crystal & symmetry & method & result \\
\hline
TiLiF$_{4}$ & No. 119 & r2SCAN & largest local moment 0.69 Bohr magnetons; magnetization 0.00 T; E(lowest non-FM order) − E(FM) -29 meV per magnetic atom \\
Al$_{6}$ZnTi$_{2}$Sc & No. 65 & r2SCAN & E$_{f}$ -0.45 eV/atom \\
La13Sm3Mg4Cu4 & R3m & PBEsol & volumetric mass density 6.18 g/cm^3; DOS(E$_{F}$) 1.22 per eV per atom \\
WVNaCl$_{6}$ & No. 149 & r2SCAN+U & calculated E$_{g}$ 3.41 eV \\